First-principles data

Compound & Space group & System & Functional & Remark & Defect formation enthalpy ΔH$_f$ [eV] \\
\hline
aluminium nitride (AlN) & - & neutral nitrogen vacancy (VN) in a sheet, supercell of 32 atoms, under nitrogen-rich conditions & optB88-vdW & doubtful: it includes the strain energy of another functional's geometry & 5.3 \\
IrO2 & P42/mnm & neutral Ir vacancy, 24-atom cell, Ir-rich & PET-OMat-S (machine-learned potential) & - & 2.6 \\
monoclinic tantalum niobium vanadium oxide (Ta$_2$NbVO$_{10}$) & Pm & neutral niobium-on-tantalum antisite ($\mathrm{Nb_{Ta}}$) (site 1 of 2), 28-atom cell, chemical potentials of the pure elements & GGA-PBEsol & - & 0.5 \\
trigonal Ge$_3$C & P3m1 & neutral germanium vacancy (VGe) (site 2 of 6), supercell of 32 atoms, under germanium-rich conditions & PET-OMat-S (machine-learned potential) & - & 0.1 \\
hexagonal Ti$_2$BSn & P6$_3$/mmc & neutral titanium vacancy (VTi), 32-atom cell, chemical potentials of the pure elements & GGA-PBEsol & - & 5.5 \\
trigonal cadmium tin telluride (CdSn$_2$Te$_3$) & P$\bar{3}$m1 & neutral tin-on-cadmium antisite (SnCd), 24-atom cell, chemical potentials of the pure elements & GGA-PBE & doubtful & 0.0 \\
hexagonal Mo-Al compound MoAl$_5$ & P6$_3$22 & neutral hydrogen interstitial ($\mathrm{H_{i}}$), supercell of 36 atoms, under aluminum-rich conditions & PET-OMAD-S (machine-learned potential) & - & 0.5 \\
cubic Zr-Ni compound ZrNi$_2$ & Fd$\bar{3}$m & neutral zirconium vacancy (VZr), supercell of 24 atoms, under nickel-rich conditions & GGA-PBE & - & -0.8 \\
monoclinic lanthanum yttrium tantalum oxide (LaYTa$_2$O$_8$) & C2 & neutral hydrogen interstitial ($\mathrm{H_{i}}$), 24-atom cell, chemical potentials of the pure elements & LAK & doubtful: it includes the strain energy of another functional's geometry & 2.7 \\
wurtzite AlP & P63mc & neutral P interstitial, 36-atom cell, Al-rich & LDA & doubtful: it includes the strain energy of another functional's geometry & 4.1 \\
Al2Cu & P-3m1 & neutral Cu interstitial, under +2% of biaxial strain in the (0001) plane ({111} on the underlying cubic axes), 27-atom cell, Al-rich & SevenNet-l3i5 (machine-learned potential) & - & 1.5 \\
BaPbS2O8 & Pmc21 & neutral Pb-on-S antisite (site 1 of 2), 24-atom cell, from the pure elements & GGA-PBE & doubtful: the cell, or its vacuum, may be too small for this result & 7.7 \\
monoclinic SnGe$_4$STe$_4$ & Cm & neutral germanium vacancy (VGe) (site 3 of 4), 30-atom cell, chemical potentials of the pure elements & PET-OMat-S (machine-learned potential) & doubtful: it includes the strain energy of another functional's geometry & 0.5 \\
monoclinic zinc monosulfide (ZnS) & Cm & neutral sulfur interstitial ($\mathrm{S_{i}}$), supercell of 30 atoms, under zinc-rich conditions & PET-OMAD-S (machine-learned potential) & - & 3.9 \\
Hf3Ge3N8 & R3 & neutral H interstitial, 28-atom cell, from the pure elements & GGA-PBE & doubtful: it includes the strain energy of another functional's geometry & 0.8 \\
monoclinic Cd$_4$ZnSe$_4$Te & Cm & neutral selenium vacancy (VSe) (site 4 of 4), 30-atom cell, chemical potentials of the pure elements & GGA-PBE & - & 2.8 \\
orthorhombic molybdenum tetraboride (MoB$_4$) & Immm & neutral fluorine interstitial ($\mathrm{F_{i}}$), supercell of 25 atoms, under boron-rich conditions & GGA-PBE & - & 2.7 \\
WC-type NbN & P-6m2 & neutral H interstitial, under -0.8% of biaxial strain in the (0001) plane, 36-atom cell, N-rich & MACE-MPA-0 (machine-learned potential) & - & 0.6 \\
trigonal tin platinum sulfide (SnPt$_2$S$_6$) & P$\bar{3}$m1 & neutral sulfur vacancy (VS) (site 3 of 3), 36-atom cell, chemical potentials of the pure elements & PBE+D3(BJ) & - & 2.2 \\
orthorhombic Sn$_3$GeO$_8$ & Immm & neutral oxygen vacancy (VO) (site 2 of 3), 24-atom cell, chemical potentials of the pure elements & GGA-PBE & - & 3.7 \\
awaruite (Ni$_3$Fe) & - & neutral nickel-on-iron antisite (NiFe), supercell of 32 atoms, under nickel-rich conditions & PET-OMat-S (machine-learned potential) & - & 0.0 \\
TlBiSeTe & R3m & neutral Te-on-Se antisite, 28-atom cell, from the pure elements & WC & - & 0.4 \\
orthorhombic tungsten molybdenum silicide (W$_2$MoSi$_6$) & C222 & neutral silicon-on-molybdenum antisite (SiMo), 36-atom cell, chemical potentials of the pure elements & GGA-PBE & doubtful: it includes the strain energy of another functional's geometry & 4.8 \\
trigonal BiSbTe$_2$ & P3m1 & neutral bismuth vacancy (VBi) (site 2 of 3), 36-atom cell, chemical potentials of the pure elements & PBE+D3(BJ) & doubtful & 1.8 \\